We ran PBEsol on the band of the O-H stretch of hydrogen-bonded OH bonded to two Sn (6 modes per cell) on hydroxylated rutile SnO2(110), with 4.7 terminal OH and 4.7 bridging OH per nm² (cell area 1.3 nm²) (remark: not checked against measurements; rough, from few k-points) and found that its integrated IR absorption intensity per cell, summed over both in-plane polarisations is 16000 km/mol.
When an ordered monolayer of the thiol C18H38S (R-SH → RS* + ½ H2, R = octadecyl) on clean Au(111) (packing density 4.58 molecules/nm², 1 per supercell) is calculated with rev-vdW-DF2 (remark: this kind of calculation missed its lab check; without the metal adatoms that real thiolates bind; such changes were mostly too negative; without the herringbone reconstruction), the work function change upon coating is -1.44 eV.